Calculated properties

tetragonal ordered BaMg<sub>0.5</sub>Zn<sub>1.5</sub>Ga<sub>2</sub> (P-4m2) by r2SCAN => hyperbolic window width 0.00 eV, average interband ε₂ between 800 and 2500 nm 25
tetragonal Pt<sub>15</sub>Zn<sub>4</sub>Sn (P4/mmm) by r2SCAN => hyperbolic window width 0.00 eV, average interband ε₂ between 800 and 2500 nm 42
tetragonal MnCuZn<sub>4</sub> (P4/mmm) by r2SCAN => hyperbolic window width 0.00 eV, average interband ε₂ between 800 and 2500 nm 27
hexagonal SrIr<sub>2</sub>In<sub>9</sub> (P6/mmm) by r2SCAN => hyperbolic window width 0.00 eV, average interband ε₂ between 800 and 2500 nm 28